Task: estimate the DFT-PBE result for the neutral hafnium vacancy (site 2 of 2) in Hf2N6W3Zr (P-6) (36-atom cell, from the pure elements) (remark: doubtful: it includes the strain energy of another functional's geometry).
Answer: defect formation energy 4.01 eV

Task: estimate the DFT-PBEsol result for a sheet of Hf2ZrSeS5.
Answer: mean nearest-neighbour (NN) spacing 2.544 angstrom, vertical height h between the lowest and highest atoms 3.063 angstrom, length of lattice vector a 6.280 angstrom, lattice parameter b 10.88 angstrom, average distance d_avg from Se to the 3 nearest atoms 2.670 angstrom and average distance d_avg from S to the 3 nearest atoms 2.535 angstrom

Q: What does DFT-r2SCAN give for a (10-10)-oriented AsCaLi surface (P-62m) (6.2 Å film)?
A: The conduction band minimum below the vacuum level is 2.33 eV.

Q: What does rev-vdW-DF2 give for HfN (hafnium nitride) (P6_3mc)?
A: The average DOS within approximately ±0.2 eV of the Fermi level is 0.694 states/eV per atom and the Fermi-surface average of vF is 4.154 10⁵ m/s.

Experimentally, Ge3Ti5 (P63/mcm) has a = 7.552, c = 5.234 Å (Mn5Si3 type (D8_8), X-ray diffraction).
Q: What does DFT-PBE give for Ge3Ti5 (P6_3/mcm)?
A: The length of lattice vector a is 7.584 angstrom and the unit-cell parameter c is 5.215 angstrom.

Task: estimate the HSEsol result for the (100) surface of RbCuTe (P4/nmm) (9.4 Å film).
Answer: ionization potential 3.55 eV

Q: What does DFT-PBE give for the (010) surface of W3MoSi8 (Cmmm) (3.9 Å film)?
A: The surface energy is 2.35 J/m^2.

Task: estimate the DFT-r2SCAN result for a (100)-oriented FeLaSi surface (P4/nmm) (10.1 Å film) (remark: doubtful).
Answer: surface energy 1.46 J/m^2

Task: estimate the DFT-PBE result for P substituting for Se in PdSe2 (Pa-3) (1 in 16).
Answer: energy of substitution -0.16 eV

Task: estimate the DFT-r2SCAN result for a (010)-oriented C4Mg3Ni surface (Immm) (6.5 Å film) (remark: doubtful: it includes the strain energy of another functional's geometry).
Answer: surface energy 1.33 J/m^2

In experiments on the (110) surface of InSb (F-43m), the ionisation energy is 4.77 eV (single crystal, (110) face, 300 K, p-type, 5e14 cm-3, photoelectric emission).
Task: estimate the DFT-PBEsol result for a (110)-oriented zincblende indium antimonide surface (9.3 Å film).
Answer: ionization potential 4.60 eV

Task: estimate the DFT-PBE result for a (001)-oriented Co2Fe2Ni surface (C2/m) (10.9 Å film).
Answer: average DOS within approximately ±0.2 eV of the Fermi level 1.109 states/eV per atom, degree of spin polarisation around EF -69.11 % and maximum site-projected spin moment 2.888 Bohr magnetons

Task: estimate the DFT-r2SCAN result for Se substituting for S (site 4 of 5) in 15R-ZnS (R3m) (1 in 20).
Answer: energy of substitution 0.38 eV

Task: estimate the PBE+D3(BJ) result for Hf2S6Zr (P-3m1).
Answer: calculated max. energy gap near EF 0.738 eV and calculated HOMO-LUMO gap 0.738 eV

Q: What does revPBE give for the (110) surface of LaSO (Cmce) (8.2 Å film)?
A: The conduction band minimum below the vacuum level is 1.38 eV.

Q: What does HSE06@PBE give for a neutral native carbon interstitial in α-cristobalite-like carbon dioxide (P4_12_12) (24-atom cell)?
A: The calculated max. energy gap near EF is 5.221 eV and the calculated HOMO-LUMO gap is 5.221 eV.

Q: What does DFT-PBE give for a (010)-oriented ordered NiGe0.5Si0.5 surface (Pmc2_1) (17.2 Å film)?
A: The average DOS within approximately ±0.2 eV of the Fermi level is 0.440 states/eV per atom.

Q: What does rev-vdW-DF2 give for WMoTe4 (P-6m2) (under +1% of biaxial strain in the (0001) plane)?
A: The calculated max. energy gap near EF is 0.703 eV and the calculated HOMO-LUMO gap is 0.703 eV.

Q: What does r2SCAN+rVV10 give for a sheet of WSTe (R3m) (2 layers) (remark: doubtful)?
A: The ionization potential is 5.93 eV.

Q: What does PBE+D3 give for Sn3S4Se2 (P3m1)?
A: The cell volume per atom is 24.5 A^3/atom.

Task: estimate the PET-OMat-S (machine-learned potential) result for a sheet of δ-gallium selenide (1 layer) (remark: doubtful: it includes the strain energy of another functional's geometry).
Answer: formation energy from the elements -0.59 eV/atom

Task: estimate the HSE06@PBE result for the (11-20) surface of MgSiN2 (P3m1) (9.3 Å film).
Answer: ionization potential 5.59 eV

Q: What does DFT-PBEsol give for Hf2Ge (I4/mcm)?
A: The cell volume per atom is 18.7 A^3/atom.

Experimentally, bulk Al4C3 (R-3m) has a band gap of 3.0 eV (approximate value).
Task: estimate the DFT-PBE result for the (11-20) surface of rhombohedral Al4C3 (R-3m) (8.4 Å film).
Answer: calculated electronic band gap 0.98 eV

Task: estimate the MACE-MPA-0 (machine-learned potential) result for Li16OP8Ta2 (R-3).
Answer: formation energy from the elements -0.83 eV/atom

Task: estimate the DFT-PBE result for the (010) surface of TiRuO4 (Cmmm) (10.0 Å film).
Answer: mean nearest-neighbour (NN) spacing 1.922 angstrom, slab thickness between the outermost nuclei 9.203 angstrom and minimum interatomic distance 1.822 angstrom

Q: What does DFT-PBE give for a (010)-oriented ordered Zr0.5Ti0.5Ge surface (Amm2) (5.8 Å film)?
A: The surface energy is 1.52 J/m^2.

Q: What does DFT-PBEsol give for Br2Cs3I2Rb (I4mm)?
A: The cell volume per atom is 41.0 A^3/atom.

Q: What does DFT-r2SCAN give for a sheet of Zn3Pb2SiCl18?
A: The ionization potential is 8.07 eV.

Q: What does PBE+D3 give for a (001)-oriented surface of AlPO4 (aluminum phosphate) (P2_1) (9.0 Å film) (remark: doubtful: it includes the strain energy of another functional's geometry)?
A: The surface energy is 1.00 J/m^2.

Q: What does DFT-PBEsol give for the (010) surface of TaNbAsP (Imm2) (8.5 Å film)?
A: The work function is 4.68 eV.

Task: estimate the DFT-PBE result for Sc2CSe (R3m).
Answer: length of lattice vector a 3.787 angstrom, unit-cell parameter c 20.62 angstrom, volumetric mass density 3.519 g/cm³, mean nearest-neighbour (NN) spacing 2.252 angstrom and minimum interatomic distance 2.068 angstrom